## InAl5NAs5 (space group #25)
HSE06 results
formation energy: -0.50 eV/atom